First-principles data

r²SCAN shifted to the HSE06 gap gives Bi₆ZnO₇(PO₄)₂ in C2, no. 5 a refractive index at 589 nm nearly normal to the bc plane of 2.13, a refractive index along the b axis at 589 nm of 2.19 and a refractive index n for 589 nm light polarised at 7° to the c axis of 2.19. r²SCAN+rVV10 predicts that AgSn₃Se₄ in Cmmm, no. 65 has a 450 nm reflectance of 55 %, a 550 nm reflectance of 52 %, a 633 nm reflectance of 50 % and a 650 nm reflectance of 50 %. r2SCAN predicts that Li₃Er₂ScSe₆ in C2/m, no. 12 has a distance between the nearest scandium and selenium atoms of 2.73 Å, a distance between the nearest lithium and selenium atoms of 2.77 Å and a distance between the nearest erbium and selenium atoms of 2.81 Å. r2SCAN predicts that YPS in P4/nmm, no. 129 has a real relative permittivity (n² − k²) at 633 nm of -2.1 and an imaginary permittivity ε″ at 633 nm of 5.8. r²SCAN+rVV10 predicts that CsKRhCl₆ in P312, no. 149 has a cell volume per atom of 34.3 Å3/atom. r²SCAN+rVV10 gives ScGeSe₃ in Cmc2₁, no. 36 (remark: elastically unstable) a ρ of 4.92 g cm⁻³. r2SCAN gives HfTiAsP in P-3m1 a cell volume per atom of 17.5 Å3/atom. r2SCAN gives Sr₂AgZn₄Si₃ in P4̄m2, no. 115 a principal EFG component Vzz at the Sr site of -2.69 ×10²¹ V/m², a Sr-site field-gradient asymmetry parameter of 0.91, a size of the Sr NMR quadrupolar coupling CQ of 19.8 MHz, a highest Sr NQR frequency of 3.07 MHz, a principal EFG component Vzz at the Ag site of -1.80 ×10²¹ V/m² and an Ag-site field-gradient asymmetry parameter of 0.00. r2SCAN predicts that Ta₅W in P4/mmm, no. 123 has a theoretical E_gap of 0.00 eV. r2SCAN gives TbCuB₅O₁₀ in Ibam, no. 72 a compression modulus of 139 GPa. r²SCAN+rVV10 predicts that Cs3Ge2Cl7 in I4/mmm has an average Cs Bader charge of 0.87 e, an average Ge Bader charge of 1.17 e and an average Cl Bader charge of -0.71 e. r²SCAN+U predicts that Ca₂ScWO₆ in P2₁/c, no. 14 has an energy above the hull (EAH) of 18 meV/atom and a ρ of 5.56 g cm⁻³. r²SCAN+rVV10 gives C₆H₁₀N₂O₄ in Ibam, no. 72 a principal EFG component Vzz at the N site of -0.103 ×10²¹ V/m², a N-site field-gradient asymmetry parameter of 0.65, a size of the N NMR quadrupolar coupling CQ of 0.051 MHz and a highest N NQR frequency of 0.046 MHz. r2SCAN gives Rb2Na4Co2O5 in P42/mnm an antiferromagnetic ordering temperature of 16 K, a mean-field estimate of the ordering temperature of 351 K, an asymptotic Curie temperature of -357 K and a magnon bandwidth W of 25 meV. HSE06 gives Tl4Sm3DyS8 in R-3m (remark: 4f levels left out) a theoretical band gap including spin-orbit coupling of 2.13 eV. r2SCAN predicts that Pd₄Au₃Zn in I4/mmm, no. 139 has an abs. cross section per particle volume (small sphere in water, 400–700 nm) of 19 μm²/μm³ and an abs. cross section per particle volume (small sphere in water, 700–1350 nm) of 5.1 μm²/μm³.